Calculated properties

| compound | space group | system | functional | result |
|---|---|---|---|---|
| ZnAu$_{2}$Al | P4/mmm | on the lattice of MgAu2Al | DFT-r2SCAN | resistivity times mean free path, ρλ (in the basal plane) 10.09 10⁻¹⁶ Ω m²; resistivity times mean free path, ρλ (along c) 9.336 10⁻¹⁶ Ω m² |
| TaNi | P4/nmm | on the lattice of TaPd | DFT-r2SCAN | resistivity times mean free path, ρλ (in the basal plane) 9.991 10⁻¹⁶ Ω m²; resistivity times mean free path, ρλ (along c) 19.01 10⁻¹⁶ Ω m² |
| HfCu2 | I4/mmm | - | DFT-PBEsol | resistivity times mean free path, ρλ (in the basal plane) 15.05 10⁻¹⁶ Ω m²; resistivity times mean free path, ρλ (along c) 47.44 10⁻¹⁶ Ω m² |
| LaPtSi$_{2}$ | R$\bar{3}$m | - | DFT-r2SCAN | resistivity times mean free path, ρλ (in the basal plane) 18.05 10⁻¹⁶ Ω m²; resistivity times mean free path, ρλ (along c) 19.32 10⁻¹⁶ Ω m² |
| CaSc$_{2}$Au$_{3}$ | P4/mmm | - | DFT-PBEsol | resistivity times mean free path, ρλ (in the basal plane) 9.987 10⁻¹⁶ Ω m²; resistivity times mean free path, ρλ (along c) 21.28 10⁻¹⁶ Ω m²; Poisson's ratio (Hill average) 0.341; longitudinal speed of sound in a polycrystal 3.651 km/s; transverse speed of sound in a polycrystal 1.795 km/s; elastic Debye temperature 220.4 K |
| Ti2BTe | R-3m | - | DFT-r2SCAN | resistivity times mean free path, ρλ (in the basal plane) 9.724 10⁻¹⁶ Ω m²; resistivity times mean free path, ρλ (along c) 57.72 10⁻¹⁶ Ω m² |
| BaNiSn$_{2}$ | R$\bar{3}$m | - | DFT-r2SCAN | resistivity times mean free path, ρλ (in the basal plane) 16.42 10⁻¹⁶ Ω m²; resistivity times mean free path, ρλ (along c) 39.13 10⁻¹⁶ Ω m² |
| Ta2RhCu | P4/mmm | - | DFT-r2SCAN | resistivity times mean free path, ρλ (in the basal plane) 6.070 10⁻¹⁶ Ω m²; resistivity times mean free path, ρλ (along c) 8.673 10⁻¹⁶ Ω m² |